{"compound": "MgMn2Cl6", "space_group": "C2/m", "method": "r²SCAN+rVV10", "remark": "not the ground state", "largest local spin magnetic moment μ_spin [Bohr magnetons]": 4.566}